melt-quenched amorphous Si0.84Mg0.1P0.06O1.93 by DFT-r2SCAN (remark: a learned potential made the glass) → total dielectric constant (electronic + ionic) 4.22
melt-quenched amorphous Se18Si44Te38 by r²SCAN with HSE06's shift (remark: a learned potential made the glass) → index of refraction (n) for 1550 nm light 2.796
melt-quenched amorphous As29Ge40Te31 by r²SCAN with HSE06's shift (remark: a learned potential made the glass) → index of refraction (n) for 1550 nm light 4.688
melt-quenched amorphous Sn0.4Ga0.38In0.22O1.7 by r²SCAN+rVV10 (remark: a learned potential made the glass) → density ρ 6.237 g cm⁻³, modulus of elasticity 119 GPa, average cation CN 5.34, average bond length 2.031 Å, formation energy -1.84 eV per atom
melt-quenched amorphous Si39Te61 by r²SCAN with HSE06's shift (remark: a learned potential made the glass; this method failed a lab check: Tauc gap, between like materials) → computed band gap energy by the Tauc method 1.13 eV
melt-quenched amorphous As40Ga8Se52 by r²SCAN+rVV10 (remark: a learned potential made the glass) → density ρ 4.471 g cm⁻³, modulus of elasticity 17.5 GPa, average coordination number 2.64, average bond length 2.434 Å, formation energy -0.120 eV per atom
melt-quenched amorphous Ge47Te53 by r²SCAN with HSE06's shift (remark: a learned potential made the glass) → index of refraction (n) for 1550 nm light 4.658
melt-quenched amorphous Ge43Se40Si17 by r²SCAN with HSE06's shift (remark: a learned potential made the glass; this method failed a lab check: Tauc gap, between like materials) → computed band gap energy by the Tauc method 0.829 eV
amorphous Si oxynitride with 12% N by DFT-r2SCAN (remark: a learned potential made the glass) → formation energy -2.65 eV per atom
melt-quenched amorphous In0.51Si0.28Ga0.21O1.64 by r²SCAN with HSE06's shift (remark: a learned potential made the glass) → computed band gap energy by the Tauc method 3.11 eV, index of refraction (n) for 633 nm light 1.865
melt-quenched amorphous Si0.94B0.06OxNy (N/(N+O) = 0.64) by DFT-r2SCAN (remark: a learned potential made the glass) → total dielectric constant (electronic + ionic) 7.03
a-Co84Zr16 by DFT-r2SCAN (remark: a learned potential made the glass) → density ρ 8.427 g cm⁻³, average coordination number 12.5, average bond length 2.615 Å, formation energy -0.0188 eV per atom